Calculated properties

Crystal  Symmetry  Case  Theory  Remark  Result
clean InAs(110)  -  etch step *In + *AsH2 + HBr(g) → *In-Br + AsH3(g) (HBr turning AsH2 into AsH3; once the site has reacted with 2 HBr), cell area 1.57 nm²  HSE06-D3(BJ)//r2SCAN+rVV10  not checked against measurements; a higher saddle may lie on the way; a lower path may exist; the saddle covers only a later part of the step; the saddle covers only part of the step  reverse activation barrier with respect to the adsorbed final state 0.49 eV
4H-SiC  P63mc  Ti on Si's site next to interstitial F, 4H polytype, charge 0, spin 1/2, on the quasi-cubic site of Si, about Cs symmetry, nucleus: C with 4 Si at 1.86 to 1.89 Å, 3.89 Å from the atom with the most spin, mean of 2 alike  hybrid DFT (HSE06)  this charge is never the stable one  smallest-magnitude principal component of the carbon-13 HFC tensor 10.6 MHz; intermediate-magnitude principal value of the ¹³C hyperfine tensor 10.9 MHz; ¹³C hyperfine principal value Azz (largest in magnitude) 13.5 MHz; core-polarization contribution to the ¹³C isotropic hyperfine coupling constant -0.52 MHz
gaseous BiPh2  -  name: diphenylbismuth  binary-encounter-Bethe (BEB) theory on Hartree-Fock orbitals with an ωB97M-V threshold  this method missed its lab check  σ_max (total electron-impact ionization) 29.5 Å²
amorphous indium-zinc oxide (5:1 In:Zn)  -  In atom (bonded to 5 O; to 6 O without the defect; 2.36 Å from the defect) at an O vacancy (charge +2; the missing O was bonded to 4 In; nearest metals In at 2.4 Å, In at 2.4 Å, In at 2.5 Å, In at 2.6 Å and Zn at 3.7 Å)  LAK on r2SCAN geometries  such values missed their lab check, which had only other elements; a learned potential made the glass  ¹¹⁵In quadrupolar coupling constant C_Q 276 MHz
the gas-phase abstraction Zn(C2H5)2 + NH2 → Zn(C2H4)(C2H5) + NH3  -  -  r2SCAN-D4//ωB97X-D3(BJ)  the same calculation in ωB97M-V missed its lab check on activation energies  enthalpy of the doublet transition state relative to the separated reactants at 298 K -46.3 kJ mol⁻¹
wurtzite AlN  P63mc  Ca on Al's site next to interstitial H, charge +1, spin 1/2, about C1 symmetry, nucleus: Al with 4 N at 1.85 to 1.91 Å, 1.91 Å from the atom with the most spin  r2SCAN on HSE06 geometries  -  ²⁷Al CQ 5.76 MHz; Voronoi spin population of the atom -0.006 electrons
monoclinic Ga2O3  -  native Ga interstitial adjacent to Mg substituting for Ga, charge +1, spin 1/2, on the Ga site with 6 O at a mean 2.00 Å, about C1 symmetry, nucleus: O with 3 Ga at 1.85 to 1.97 Å, 2.94 Å from the atom with the most spin  r2SCAN on HSE06 geometries  this charge is never the stable one; in a test radical the isotropic part was over 25% off the all-electron value  Fermi contact hyperfine coupling a_iso of ¹⁷O -86.3 MHz; A_dip(¹⁷O) (A∥ = A_iso + 2A_dip) -12.4 MHz
antipolar orthorhombic (Pbca) ZrO2  -  clamped to the polar phase's (011) plane at +1% biaxial strain, in its own lowest orientation  DFT (r2SCAN)  not checked against measurements  shortest pseudocubic lattice parameter 5.044 Å; second-longest pseudocubic lattice parameter 5.107 Å; length of the longest pseudocubic cell edge 5.339 Å
near-interface As dangling-bond trap with Al, Ga and In back bonds (one of each) for Al2O3 on As-terminated In0.5Ga0.5As(001)  -  1.0 Å into the In0.5Ga0.5As from interface 2, the lower As-terminated (001) face of In0.5Ga0.5As against Al2O3, total charge 0, reaction: As• + H2O → As-OH + H  HISS  one path at one site in one model; the dangling bond's spin starts on another atom; a route with other bond changes is lower; the released atom ends up bonded, not free; an end point may not be fully relaxed; more than one step, with one saddle converged; the path dips below its start; HSE06 and r2SCAN have different tops; not checked against measurements  energy barrier from the initial state to the transition state 0.95 eV
the aqueous cleavage of the W-N bond of WO2(OH)-NHWO2OH (a cluster model of the oxidised surface of a nitride of W) by HF2⁻  -  3 further explicit waters, etchant at 1 mol/L, a path on which the metal first binds the new group  ωB97M-V/SMD//B3LYP-D4  this method missed its lab check; includes the metal's uptake of water; the metal may hold too few waters; forms with a further bridge, which can be much lower, were left out  ΔG of the reactant complex vs. separated reactants (25 °C) -57.6 kJ mol⁻¹; G_rel of the W–F bond-forming, H-transfer transition state TS1 (25 °C, zero at separated reactants) -38.0 kJ mol⁻¹; Gibbs free energy of the intermediate (bond intact, new non-water ligand on the metal) relative to the separated reactants at 25 °C -92.5 kJ mol⁻¹; Gibbs energy at 25 °C of the second transition state, where the tungsten–nitrogen bond breaks, referenced to infinitely separated reactants -60.3 kJ mol⁻¹; Gibbs free energy of the product complex relative to the separated reactants at 25 °C -166.6 kJ mol⁻¹
reaction ZrCp2Cl2* + Al(CH3)3* → ZrCp2Cl* + Al(CH3)3Cl* on Al-terminated D023-ZrAl3(110)  -  -  r2SCAN+rVV10//rev-vdW-DF2  this method puts whole depositions too far uphill  reaction energy relative to isolated adsorbed species, without coadsorbate interactions 0.36 eV
originally adsorbate-free Si(111) in the (2×2) adatom/rest-atom reconstruction, with 3.9 Br nm⁻² added by adsorption  -  reaction 1/2 Br2(g) → Br(surface), 1.53 nm² supercell  r2SCAN+rVV10  this method missed its lab check on metals  average reaction energy from zero to this coverage -2.43 eV; ΔEr averaged over the coverage interval starting at 2.6 nm⁻² and ending at this coverage -2.38 eV